First-principles data

crystal	symmetry	theory	result
tetragonal Ti2Mn2Co2AlGe	P-4m2, no. 115	PET-OMat-S (machine-learned potential)	volume per atom 12 Å^3/atom
tetragonal Fe3B2	P4/mbm, no. 127	PBEsol	cell length a 5.435 Å; density ρ 7.502 g/cm³; average nearest-neighbor distance 2.030 Å; minimum distance from Fe to its nearest neighbors 2.139 Å; distance from Fe to its farthest first-shell neighbor 2.164 Å